1. VNb5N6 in No. 174: SCAN energy of formation -1.31 eV/atom
2. HfMo2Si6 in C222, (001) surface, 6.5 Å film: optB88-vdW density of states within about 0.2 eV of the Fermi level 0.536 states/eV per atom
3. rucklidgeite (Bi2PbTe4): r2SCAN+rVV10 volume 34.8 Å³/atom
4. FeNi in No. 166, neutral nickel vacancy, Fe-rich case, periodic cell with 32 atoms: DFT (PBEsol) defect formation energy 2.16 eV